Si dangling-bond defect (nearest neighbors: two O, one Si) near the Si$_{0.75}$Ge$_{0.25}$(110)/SiO$_2$ interface with the Si$_{0.75}$Ge$_{0.25}$ epitaxially strained to Si, 1.4 Å into the amorphous SiO2 from interface 1, total charge 0, reaction: Si• + H2S → Si-SH + H / r2SCAN + harmonic transition-state theory (remark: one path at one site in one model; the bonds that change differ from those named; the released atom ends up bonded, not free; may include a change elsewhere in the stack; only H's modes are counted; no tunnelling; not checked against measurements) / H/D KIE for the reverse step at 125 °C: 2.4 / H/D KIE for the reverse step at 400 °C: 1.8
O vacancy near the amorphous SiO$_2$/β-Ga$_2$O$_3$($\bar{2}$01) interface, 5.1 Å into the amorphous SiO2 from interface 1, total charge 0, reaction: Si-Si + a free H atom → Si• + H-Si, or a bridge of H / r2SCAN + harmonic transition-state theory (remark: one path at one site in one model; only H's modes are counted; no tunnelling; not checked against measurements) / H/D KIE for the reverse step at 125 °C: 4.3 / H/D KIE for the reverse step at 400 °C: 2.3
regular Zn–O bond near the a-Al$_2$O$_3$/ZnO(11$\bar{2}$0) interface, 0.1 Å into the ZnO from interface 1, total charge 0, reaction: Zn-O + H2 → Zn-H + H-O / r2SCAN + harmonic transition-state theory (remark: one path at one site in one model; only H's modes are counted, with one too many at the saddle; no tunnelling; not checked against measurements) / H/D KIE for the reverse step at 125 °C: 0.9 / H/D KIE for the reverse step at 400 °C: 0.9
unsaturated bond on three-coordinate Si (nearest neighbors Ge, O and Si) near the boundary between SiO$_2$ and the (001) face of Si$_{0.5}$Ge$_{0.5}$ strained to the lattice parameter of Si, 0.7 Å into the Si0.5Ge0.5 from interface 2, total charge 0, reaction: Si-H + H′2 → Si-H′ + HH′ / r2SCAN + harmonic transition-state theory (remark: one path at one site in one model; the products have a lower arrangement; only H's modes are counted; no tunnelling; the same calculation in HSE06 missed its lab check) / H/D KIE for the reverse step at 125 °C: 2.4 / H/D KIE for the reverse step at 400 °C: 2.1
unsaturated Ge bond with Ge_2Si back-bonds near the SiO$_2$/Si$_{0.25}$Ge$_{0.75}$(001) interface, Si$_{0.25}$Ge$_{0.75}$ being strain-free, 0.5 Å into the Si0.25Ge0.75 from interface 2, total charge 0, reaction: Ge-H + HF → Ge-F + H2 / r2SCAN + harmonic transition-state theory (remark: one path at one site in one model; the products have a lower arrangement; only H's modes are counted; no tunnelling; not checked against measurements) / H/D KIE for the reverse step at 125 °C: 2.3 / H/D KIE for the reverse step at 400 °C: 2.1